Computed values

When triclinic (NO2)2Zr4(NO3)(PO4)2(OH)F10 (P1) (start: HSE06) is calculated with G0W0 from HSE06, the smallest direct quasiparticle gap from G0W0 on top of HSE06 is 7.61 eV and the difference between the lowest direct and fundamental band gaps (E_dir − Eg) from G₀W₀ on top of HSE06 is 0.00 eV.